Simulation summary

* Li2BeSnS4 in I-4, cell parameters taken from Li2BeSnSe4: r²SCAN (remark: without LO-TO splitting) highest zone-center phonon 420 cm⁻¹
* Ga4SbAs3 in P-43m: r²SCAN calculated smallest direct gap 0.411 eV; vs experiment: GaAs0.75Sb0.25 (alloy, F-43m): band gap = 1.08 eV (film, 300 K, photoemission)
* Al3CoNi2 in P4/mmm: PET-OMat-S (machine-learned potential) formation energy -0.6 eV per atom
* SrCaO2 in P4/mmm, at p = 4 GPa: rigid-ion Morse (force field) lowest optical phonon at the zone centre (negative if imaginary) 122.8 cm⁻¹
* AgPt2Zn2Ga2 in R-3m: r²SCAN formation energy -0.4 eV per atom
* SrMg2Bi2 in I4/mmm: PBEsol+D3 lowest optical phonon at the zone centre (negative if imaginary) 61.75 cm⁻¹
* AuCd-type NbPt: r²SCAN (remark: without LO-TO splitting) highest zone-center phonon 207 cm⁻¹
* Sr2IrCoSi2 in P-4m2: r²SCAN+rVV10 formation energy -0.6 eV per atom
* In2GaAlP3Sb in Cm: PET-OMAD-S (machine-learned potential) volume 25 Å³ per atom
* Nb3MoS5Se3 in P3m1: rVV10 (remark: without LO-TO splitting) highest zone-center phonon 408 cm⁻¹
* VMn2Al in Fm-3m: r²SCAN (remark: doubtful) lowest optical phonon at the zone centre (negative if imaginary) 191.8 cm⁻¹
* CaCN2 in R-3m: HSE06+BSE binding energy of the lowest direct exciton 1.335 eV, refractive index at 589 nm with excitons 1.901
* Sr2Ge3Al in P-6m2: GGA-PBEsol volume 25 Å³ per atom
* CdHg4Te5 in I-4m2: mBEEF (remark: doubtful: it includes the strain energy of another functional's geometry) formation energy -0.3 eV per atom
* SnGeSi4 in I-4m2: PET-OMAD-S (machine-learned potential) (remark: without LO-TO splitting) highest zone-center phonon 457 cm⁻¹
* Ti2Cu3Ga in P4/mmm: rVV10 (remark: doubtful) density of states within about 0.2 eV of the Fermi level 0.775 states/eV per atom
* InGaAl2N4 in P-42m, +1.6% equibiaxial strain in (110): PET-OMat-S (machine-learned potential) mean lattice thermal conductivity at 300 K 66.72 W/(m K), lattice thermal conductivity across the c axis at 300 K 72.16 W/(m K), lattice thermal conductivity along the c axis at 300 K 55.85 W/(m K), mean lattice thermal conductivity at 300 K with a single isotope of each element 67.86 W/(m K)
* Cs2AgIrCl6 in Fm-3m: HSE formation energy -1.3 eV per atom
* ZrZnGa2 in P4/mmm, at p = 1.5 GPa: WC density of states within about 0.2 eV of the Fermi level 0.246 states/eV per atom, mean Fermi velocity 8.959 10⁵ m/s
* Zn2N in Pnnm: GGA-PBEsol lowest optical phonon at the zone centre (negative if imaginary) 67.91 cm⁻¹
* YZnSn2 in P4/nmm, (001) biaxial strain, ε∥ = +1%, ε⊥ = 0: GGA-PBEsol density of states within about 0.2 eV of the Fermi level 0.419 states/eV per atom, energy relative to the unstrained cell 2.315 meV/atom, mean in-plane stress, positive in tension 1.649 GPa
* CaCd3Zn in I4mm: SevenNet-0 (machine-learned potential) bulk modulus 40 GPa
* Sc2Al2BiSb in I4mm: PET-OMat-S (machine-learned potential) lowest optical phonon at the zone centre (negative if imaginary) 59.76 cm⁻¹
* Li5YO4 in C2/m: GGA-PBEsol (remark: without LO-TO splitting) highest zone-center phonon 649 cm⁻¹
* InGa3P2Sb2 in P-4m2: PET-OMAD-S (machine-learned potential) shear modulus (Hill average) 24.96 GPa, Young's modulus (Hill average) 65.69 GPa, elastic constant C11 96.51 GPa, elastic constant C12 34.50 GPa, elastic constant C13 46.48 GPa, elastic constant C33 86.53 GPa
* Mg5S4Te in I-4m2, (001) biaxial strain, ε∥ = +2%, ε⊥ = 0: r²SCAN lowest optical phonon at the zone centre (negative if imaginary) 57.95 cm⁻¹, mean electronic relative permittivity 4.071, long-wavelength refractive index (mean over directions) 2.018, birefringence (extraordinary less ordinary index) -0.005
* Y2IrAgC in P4/mmm: r²SCAN resistivity times mean free path, ρλ (along c) 17.82 10⁻¹⁶ Ω m²
* RbK2TlBr4 in P2/m: SevenNet-l3i5 (machine-learned potential) bulk modulus 14 GPa
* GaInBi2 in R3m: HSE lowest optical phonon at the zone centre (negative if imaginary) 28.22 cm⁻¹
* MgSnGe2O6 in R3: DD-RSH-CAM calculated smallest direct gap 5.380 eV
* SiSe2 in Ibam, cell parameters taken from SiS2: HSE06+D3 calculated smallest direct gap 2.918 eV
* Pb4SSe2Te in P2/m, -0.8% equibiaxial strain in (001): BEEF-vdW energy relative to the unstrained cell 0.856 meV/atom, mean in-plane stress, positive in tension -0.528 GPa